Formula; Symmetry; Case; Method; Remark; Result
the reaction AlH3(N(CH3)3)* → AlH2(N(CH3)3)* + H* on Al/Ir-terminated IrAl(110) precovered with 2.9 CH2CHCH2 per nm²; -; 1.02 nm² cell; harmonic transition-state theory on RPBE//rev-vdW-DF2; "a bond is so stretched that an adsorbate may be little more than its pieces; only an estimate, as no saddle converged; may be too fast, as any rise to the separated fragments isn't counted"; "base-10 logarithm of the forward reaction rate constant in s⁻¹ at 200 °C 8.8; base-10 logarithm of the forward reaction rate constant in s⁻¹ at 300 °C 9.5; base-10 logarithm of the forward reaction rate constant in s⁻¹ at 400 °C 10.1"
TiAlN2; I41/amd; S trapped at a vacancy of N, S next to 3 Al and 3 Ti and 2 N, including the vacancy's formation, S taken from S2 gas, removed N referred to the pure element; RPBE on rescaled r²SCAN geometries; not checked against measurements; "dissolution energy neglecting zero-point vibrations 2.77 eV; ZPE-corrected solution energy (ZPE from r2SCAN) 2.83 eV"